Simulation summary

SnGeO4 (Pnc2), neutral O vacancy (next to 2 Ge and 1 Sn), 24-atom cell by DFT-PBEsol → average outward displacement of the defect's nearest neighbors -0.038 Å, largest displacement of a host atom 0.257 Å
triclinic GeSi5Sn6 (P1), neutral Si vacancy (V_{Si}) (site 1 of 5), 24-atom cell by DFT-r2SCAN → average outward displacement of the defect's nearest neighbors -0.468 Å, largest displacement of a host atom 2.055 Å
wurtzite OZn, neutral Zn vacancy (V_{Zn}), 36-atom cell by DFT-PBEsol → average outward displacement of the defect's nearest neighbors 0.198 Å, largest displacement of a host atom 0.279 Å
orthorhombic MoSiZr (Fmmm), neutral Zr vacancy (V_{Zr}), 24-atom cell by DFT-PBE → average outward displacement of the defect's nearest neighbors -0.087 Å, largest displacement of a host atom 1.300 Å
GaAl3As3Bi (R3m), neutral Ga vacancy, 32-atom cell by DFT-r2SCAN → average outward displacement of the defect's nearest neighbors -0.126 Å, largest displacement of a host atom 0.219 Å
orthorhombic AlN2Sc (Pmmm), neutral Al vacancy (V_{Al}), under +1.6% of biaxial strain in the (100) plane ({110} on the underlying cubic axes), 64-atom cell by DFT-PBEsol → average outward displacement of the defect's nearest neighbors 0.249 Å, largest displacement of a host atom 0.281 Å
trigonal Ge7Si (P3m1), neutral Si vacancy (V_{Si}), 32-atom cell by DFT-PBEsol → average outward displacement of the defect's nearest neighbors -0.237 Å, largest displacement of a host atom 0.588 Å
trigonal Mo2SSe2Te (P3m1), neutral Mo vacancy (V_{Mo}) (next to 3 Se and 3 Te), under +1.6% of biaxial strain in the (0001) plane, 24-atom cell by PBE+D3(BJ) → average outward displacement of the defect's nearest neighbors -0.085 Å, largest displacement of a host atom 0.136 Å